## rutile SnO₂, nearest-neighbor Zn_{Sn}–F_{O} pair, charge 0, spin 1/2, about Cs symmetry, nucleus: O with 2 Sn at 2.14 to 2.16 Å and 1 Zn at 2.30 Å, with the most spin
HSE06 results
smallest-magnitude principal value of the ¹⁷O hyperfine tensor: 81.2 MHz
¹⁷O HFC principal value A_ii (second largest in magnitude): 83.5 MHz
principal component of A(¹⁷O) with the largest absolute value: -318 MHz
core contribution to the ¹⁷O Fermi contact term: 115 MHz

## HfO2 [Pca21], F on O's site next to La on Hf's site, charge +1, spin 1/2, on the O site with 3 Hf at a mean 2.10 Å, about C1 symmetry, nucleus: O with 1 O at 2.07 Å and 4 Hf at 2.19 to 2.33 Å, 2.07 Å from the atom with the most spin
HSE06 results
remark: a lower, rearranged state exists; the electron may be partly the host's own
smallest-magnitude principal value of the ¹⁷O hyperfine tensor: -5.75 MHz
¹⁷O HFC principal value A_ii (second largest in magnitude): -6.19 MHz
principal component of A(¹⁷O) with the largest absolute value: -205 MHz
core contribution to the ¹⁷O Fermi contact term: 56.6 MHz

## alpha-Al₂O₃ [No. 167], nearest-neighbor Mg_{Al}–C_{Al} pair, charge +3, spin 3/2, about C1 symmetry, nucleus: O with 4 Al at 1.88 to 2.07 Å, 4.59 Å from the atom with the most spin
HSE06 results
remark: the ground state is unsure
smallest-magnitude principal value of the ¹⁷O hyperfine tensor: 2.32 MHz
¹⁷O HFC principal value A_ii (second largest in magnitude): 2.39 MHz
principal component of A(¹⁷O) with the largest absolute value: -39.2 MHz
core contribution to the ¹⁷O Fermi contact term: 11.6 MHz

## MgO [Fm-3m], Ti on Mg's site next to a vacancy of Mg, charge +2, spin 1, about C2v symmetry, nucleus: O with 5 Mg at 2.13 to 2.24 Å, with the most spin, mean of 2 alike
HSE06 results
remark: HSE06, which gave the structure, may spread the hole too far
smallest-magnitude principal value of the ¹⁷O hyperfine tensor: 32.6 MHz
¹⁷O HFC principal value A_ii (second largest in magnitude): 34.0 MHz
principal component of A(¹⁷O) with the largest absolute value: -135 MHz
core contribution to the ¹⁷O Fermi contact term: 47.5 MHz

## monoclinic ZrO2 [P21/c], N on O's site next to Si on Zr's site, charge +2, spin 1/2, on the O site with 3 Zr at a mean 2.09 Å, about C1 symmetry, nucleus: O with 3 Zr at 2.05 to 2.15 Å, 2.69 Å from the atom with the most spin
HSE06 results
smallest-magnitude principal value of the ¹⁷O hyperfine tensor: -0.74 MHz
¹⁷O HFC principal value A_ii (second largest in magnitude): -1.10 MHz
principal component of A(¹⁷O) with the largest absolute value: -6.92 MHz
core contribution to the ¹⁷O Fermi contact term: 1.40 MHz

## HfZrO4 [Pc], C on O's site next to Sc on Hf's site, polar orthorhombic phase, Hf and Zr in alternate (001) planes, charge +2, spin 1/2, on the O site with 1 Hf and 2 Zr at a mean 2.11 Å, about C1 symmetry, nucleus: O with 1 C at 1.36 Å, 1 Sc at 2.17 Å, 1 Hf at 2.21 Å and 1 Zr at 2.60 Å, 1.36 Å from the atom with the most spin
HSE06 results
smallest-magnitude principal value of the ¹⁷O hyperfine tensor: 5.13 MHz
¹⁷O HFC principal value A_ii (second largest in magnitude): 7.14 MHz
principal component of A(¹⁷O) with the largest absolute value: -52.5 MHz
core contribution to the ¹⁷O Fermi contact term: 15.1 MHz

## rutile TiO2 [P42/mnm], Ru on Ti's site, charge -1, spin 1/2, about D2h symmetry, nucleus: O with 2 Ti at 1.93 to 1.94 Å and 1 Ru at 2.00 Å, 2.0 Å from the atom with the most spin, mean of 2 alike
HSE06 results
smallest-magnitude principal value of the ¹⁷O hyperfine tensor: 7.43 MHz
¹⁷O HFC principal value A_ii (second largest in magnitude): 8.54 MHz
principal component of A(¹⁷O) with the largest absolute value: -9.92 MHz
core contribution to the ¹⁷O Fermi contact term: 3.90 MHz

## α-quartz SiO₂ [No. 154], Irᵢ center, charge +2, spin 1/2, about C1 symmetry, nucleus: O with 2 Si at 1.68 Å and 1 Ir at 2.01 Å, 2.01 Å from the atom with the most spin
HSE06 results
smallest-magnitude principal value of the ¹⁷O hyperfine tensor: 0.21 MHz
¹⁷O HFC principal value A_ii (second largest in magnitude): -0.57 MHz
principal component of A(¹⁷O) with the largest absolute value: -6.82 MHz
core contribution to the ¹⁷O Fermi contact term: 0.50 MHz

## quartz-type GeO₂, nearest-neighbor N_{O}–Al_{Ge} pair, charge +1, spin 1/2, about C1 symmetry, nucleus: O with 1 Al at 1.70 Å and 1 Ge at 1.71 Å, 2.56 Å from the atom with the most spin
HSE06 results
smallest-magnitude principal value of the ¹⁷O hyperfine tensor: -15.6 MHz
¹⁷O HFC principal value A_ii (second largest in magnitude): -15.9 MHz
principal component of A(¹⁷O) with the largest absolute value: -23.3 MHz
core contribution to the ¹⁷O Fermi contact term: 1.42 MHz